Computed values

* Ta2C (P-3m1), Ni on Ta's site, rich limits set by the pure elements or spontaneous vacancies, ignoring other compounds: RPBE on r2SCAN geometries (remark: not checked against measurements) solution energy (Ta-rich, Ni from bulk Ni) 2.68 eV, solution energy (C-rich, Ni from bulk Ni) 1.69 eV
* an extra Ba atom in amorphous SiO2, charge +2, Fermi level at mid-gap, mean over cells' lowest sites: DFT (r2SCAN) (remark: not checked against measurements; a learned potential made the glass) solution energy (against bulk Ba) -2.93 eV, solution energy (against a free Ba atom) -4.94 eV
* an extra Sn atom in amorphous sp²-bonded BN, charge +1, Fermi level at mid-gap, mean over cells' lowest sites: PBEsol on r2SCAN geometries (remark: not checked against measurements; the glass is a bond-switching model; the glass settled further in some cells; charge or spin leaves the guest in some cells; this method may prefer other sites) solution energy (against bulk Sn) 0.78 eV, solution energy (against a free Sn atom) -2.78 eV
* organosilicate glass (SiCOH) with CH3/Si = 1/3 (Si₃₀C₁₀O₅₅H₃₀ model), one N2 molecule, at one cell's lowest site, centred 3.42 Å from the nearest atom of the undisturbed glass, closest contact N to H 3.15 Å: PBE0-D3(BJ) on r2SCAN+rVV10 geometries (remark: not checked against measurements; the glass is a bond-switching model) solution energy (from the free gas, negative if bound) -0.26 eV
* amorphous SiBCN with 8% H (modelled as Si28B24N54C8H10), one H2 molecule, at one cell's lowest site, centred 2.82 Å from the nearest atom of the undisturbed glass, closest contact H to H 2.68 Å: rev-vdW-DF2 on r2SCAN+rVV10 geometries (remark: not checked against measurements; the glass is a bond-switching model; for the intact gas, which may also react with the glass) solution energy (from the free gas, negative if bound) -0.19 eV
* amorphous SiO2 of ordinary density, built by bond switching, one CO2 molecule, at one cell's lowest site, centred 2.85 Å from the nearest atom of the undisturbed glass, closest contact C to O 2.87 Å: rev-vdW-DF2 on r2SCAN+rVV10 geometries (remark: not checked against measurements; the glass is a bond-switching model) solution energy (from the free gas, negative if bound) -0.37 eV
* interstitial Ru in a-SiCN:H with 21 at.% H, charge +3, Fermi level at mid-gap, mean over cells' lowest sites: DD-PBE0 on r2SCAN geometries (remark: not checked against measurements; the glass is a bond-switching model; the guest binds to a flaw of the glass in some cells; the glass settled further in some cells) solution energy (against a free Ru atom) -0.60 eV
* surplus Ru atom in BPSG with three B and two P atoms per 14 Si atoms, charge +1, Fermi level at mid-gap, mean over cells' lowest sites: DD-PBE0 on r2SCAN geometries (remark: not checked against measurements; the glass is a bond-switching model) solution energy (against a free Ru atom) -2.69 eV
* an extra Au atom in amorphous Ru37Ta37N26, relaxed from the largest voids, mean over sites: DFT (r2SCAN) (remark: not checked against measurements; a learned potential made the glass) solution energy (against bulk Au) 1.51 eV
* TiSi₂ (Fddd, orthorhombic), V_Si–S complex, S next to 5 Ti and 7 Si, including the vacancy's formation, S taken from S2 gas, removed Si referred to the pure element: r2SCAN+rVV10 on rescaled r2SCAN geometries (remark: not checked against measurements) solution energy (without zero-point energy) -1.02 eV, solution energy (with zero-point energy from r2SCAN) -0.99 eV
* TaN (P-6m2, hexagonal), Coᵢ center: PBEsol on r2SCAN geometries (remark: not checked against measurements) solution energy (against bulk Co) 6.30 eV
* phosphosilicate glass (P/Si molar ratio 0.125, simulated as Si₃₂P₄O₇₄), one Ar atom, at one cell's lowest site, centred 3.02 Å from the nearest atom of the undisturbed glass, closest contact Ar to O 3.16 Å: r2SCAN+rVV10 (remark: not checked against measurements; the glass is a bond-switching model) solution energy (from the free gas, negative if bound) -0.24 eV, zero-point correction to the solution energy 0.01 eV
* additional ruthenium atom in the amorphous Zn₂SiO₄ matrix, charge +3, Fermi level at mid-gap, mean over cells' lowest sites: r2SCAN+rVV10 on r2SCAN geometries (remark: not checked against measurements; a learned potential made the glass) solution energy (against bulk Ru) 2.22 eV, solution energy (against a free Ru atom) -4.45 eV
* La₂O₃ in the amorphous state, one H2O molecule, at one cell's lowest site, centred 2.51 Å from the nearest atom of the undisturbed glass, closest contact H to O 1.54 Å: r2SCAN on r2SCAN+rVV10 geometries (remark: not checked against measurements; a learned potential made the glass; for the intact gas, which may also react with the glass) solution energy (from the free gas, negative if bound) -0.74 eV
* Ru2Al3 (I4/mmm), O trapped at a vacancy of Al, the lowest of the inequivalent Al sites, O next to 4 Al and 1 Ru, one Ru atom moved from its own site to a site of Al, including the vacancy's formation, O taken from O2 gas, removed Al referred to the pure element: DFT (r2SCAN) (remark: not checked against measurements) solution energy (without zero-point energy) 0.91 eV, solution energy (with zero-point energy) 0.94 eV
* additional copper atom in the amorphous Si₃N₄ matrix, charge +1, Fermi level at mid-gap, mean over cells' lowest sites: HSE06 on r2SCAN geometries (remark: not checked against measurements; a learned potential made the glass; the guest binds to a flaw of the glass in some cells) solution energy (against a free Cu atom) -2.29 eV